First-principles data

crystal  space group  functional  remark  ΔE_mix vs. P4mm CsRbClBr and P4mm CsRbClI [meV per atom]
Cs₃Rb₃Cl₃IBr₂  Cmm2  r2SCAN  doubtful: it includes the strain energy of another functional's geometry  5.003